DFT results

According to ωB97M-V//ωB97X-D3(BJ), the gas-phase dissociative electron attachment e⁻ + CrO2(OEt)2 → CrO(OEt)2 + O⁻ (remark: not checked against measurements; the double hybrid and the other functionals disagree) has an Eth (thermochemical, 0 K) of 2.57 eV.